Formula	Space group	Method	Energy of formation [eV/atom]	observed
Sc3HfNi8	R3m	r²SCAN	-0.48	-
Ti2Ge	Pnma	r²SCAN	-0.63	-
Au2InGaSe4	I-4	r2SCAN+rVV10	-0.34	-
CaZrTi2O7	P-1	r²SCAN	-3.51	CaZrTi2O7 (zirconolite, C2/c): formation enthalpy = -3713.8 kJ/mol (298.15 K, oxide melt solution calorimetry)
CaY2Ni9	R-3m	r²SCAN	-0.26	-
Bi2NiRuO8	Cmmm	r2SCAN+U	-1.10	-
Y11Co4Zn9	Cmmm	r²SCAN	-0.28	-
MoRhP	P-62m	r²SCAN	-0.62	-
La2Tc2O7	Fd-3m	r²SCAN	-2.68	-
K2PbThS4	P2/m	r2SCAN+rVV10	-1.65	-
MgSc2MoO6	P1	r2SCAN+U	-3.15	-
ScTc2Be9	P6_3/mmc	r²SCAN	-0.33	-
Na2CdGe2S6	Cc	r²SCAN	-0.82	-
Tl2AgMgBr5	Cmc2_1	r2SCAN+rVV10	-1.07	-
Nb2GeSiSb2	P-4m2	r²SCAN	-0.41	-
YPdPt2Ge2	P-3m1	r²SCAN	-0.86	-